Computed values

With PET-OMat-S (machine-learned potential), we obtain for copper germanium selenide (Cu2GeSe3) (space group P31m, trigonal) (remark: without LO-TO splitting) a highest-frequency Γ mode without LO–TO splitting of 226 cm⁻¹.